Calculated properties

r2SCAN molecular dynamics gives the recoil ejection of SiF from the surface of clean Si(100)-p(2×2) buckled-dimer surface after addition of 1.7 F atoms per nm² (kick along the outward normal to the group SiF as a whole, which has 3 Si-Si bonds to the surface and whose Si lies 1.51 Å below the highest atom, 1.18 nm² cell at 0 K, one trajectory after a recoil of 8.285 eV) a force pulling the SiF fragment back toward the surface at 99.76 fs of 0.52 eV/Å and a force pulling the SiF fragment back toward the surface at 122.62 fs of 0.24 eV/Å.